DFT results

Br on O's site in alpha-SnO (space group P4/nmm) was studied in HSE (remark: this method missed its lab check), where its highest thermodynamically stable charge state equals 1 e and its lowest stable charge state equals 0.00 e.